Calculated properties

In and Lu co-doped wurtzite AlN (8.33% and 8.33% of cation sites, respectively), fully relaxed, single Al40In4Lu4N48 SQS, single domain; r2SCAN (remark: not checked against measurements); piezoelectric constant e33 1.51 C/m²; piezoelectric constant e31 -0.60 C/m²; piezoelectric constant e15 -0.32 C/m²; piezoelectric constant e31,f of a clamped film -1.11 C/m²
Zn-doped polar orthorhombic ZrO2 (Pca2₁) with Zn on 9.38% of cation sites and charge-compensating vacancies on 4.69% of O sites, fully relaxed, one Zr29Zn3O61 special quasirandom structure (SQS), single-domain, x_1 along the long axis and x_3 along P, with P referenced to fluorite; LDA (remark: not checked against measurements); piezoelectric constant e33 -1.10 C/m²; piezoelectric constant e31 -0.40 C/m²; piezoelectric constant e32 -1.34 C/m²; piezoelectric constant e15 -0.08 C/m²; piezoelectric constant e24 0.70 C/m²
cation–anion codoped Pca2₁ ZrO2 (Sc on 6.25% of cation sites, F on 3.12% of anion sites), fully relaxed, one Zr30Sc2O62F2 special quasirandom structure (SQS), single-domain, x_1 along the long axis and x_3 along P, with P referenced to fluorite; PBEsol (remark: not checked against measurements); piezoelectric constant e33 -1.42 C/m²; piezoelectric constant e31 -1.54 C/m²; piezoelectric constant e32 -1.73 C/m²; piezoelectric constant e15 -0.28 C/m²; piezoelectric constant e24 0.70 C/m²
Sr-doped polar orthorhombic Hf0.5Zr0.5O2 (Pca2₁) with Sr on 6.25% of cation sites and charge-compensating vacancies on 3.12% of O sites, ε_biax = -2%, (001) film, one Hf15Zr15Sr2O62 SQS, monodomain, axes: 1 long, 3 along P (P = 0 in fluorite); r2SCAN (remark: not checked against measurements; functionals disagree widely); piezoelectric constant e33 -0.79 C/m²
wurtzite AlN with Mg on 16.7% of the cation sites and V on 8.33% of the cation sites, stress-free, one quasi-random Al36Mg8V4N48 cell, single domain; r2SCAN (remark: not checked against measurements); piezoelectric constant e33 1.56 C/m²; piezoelectric constant e31 -0.52 C/m²; piezoelectric constant e15 -0.23 C/m²; piezoelectric constant e31,f of a clamped film -1.08 C/m²
wurtzite Zn0.67Mg0.33O with Ge on 2.08% of the cation sites and compensating vacancies on 2.08% of the cation sites, stress-free, one quasi-random Zn30Mg16GeO48 cell, single domain; PBEsol (remark: not checked against measurements); piezoelectric constant e33 1.33 C/m²; piezoelectric constant e31 -0.57 C/m²; piezoelectric constant e15 -0.44 C/m²; piezoelectric constant e31,f of a clamped film -1.32 C/m²
Co-doped polar orthorhombic Hf0.5Zr0.5O2 (Pca2₁) with Co on 6.25% of cation sites and charge-compensating vacancies on 3.12% of O sites, fully relaxed, one Hf15Zr15Co2O62 special quasirandom structure (SQS), single-domain, x_1 along the long axis and x_3 along P, with P referenced to fluorite; HSE06 (remark: not checked against measurements); piezoelectric constant e33 -0.75 C/m²; piezoelectric constant e31 -1.06 C/m²; piezoelectric constant e32 -1.13 C/m²; piezoelectric constant e15 -0.04 C/m²; piezoelectric constant e24 0.55 C/m²
Mg and Nb co-doped wurtzite GaN (16.7% and 8.33% of cation sites, respectively), fully relaxed, single Ga36Mg8Nb4N48 SQS, single domain; HSE06 (remark: not checked against measurements); piezoelectric constant e33 1.02 C/m²; piezoelectric constant e31 -0.37 C/m²; piezoelectric constant e15 -0.24 C/m²; piezoelectric constant e31,f of a clamped film -0.70 C/m²